r2SCAN molecular dynamics gives the recoil ejection of F from the surface of initially bare amorphous InGaZnO4, then with 6.0 HF per nm² added (kick along the outward normal to the F atom, which has 1 F-Zn and 1 F-In bonds to the surface and lies 0.38 Å below the highest atom, 1.16 nm² cell at 0 K, one trajectory after a recoil of 6.129 eV) (remark: the fragment may still share charge with the slab where its flight was stopped; a learned potential made the glass) an atomic-sphere magnetic moment of the F at t = 6.98 fs of 0.00 μB, an atomic-sphere magnetic moment of the F at t = 14.68 fs of 0.00 μB, an atomic-sphere magnetic moment of the F at t = 21.92 fs of 0.00 μB, an atomic-sphere magnetic moment of the F at t = 30.92 fs of 0.00 μB, an atomic-sphere magnetic moment of the F at t = 41.42 fs of 0.23 μB and an atomic-sphere magnetic moment of the F at t = 53.42 fs of 0.33 μB.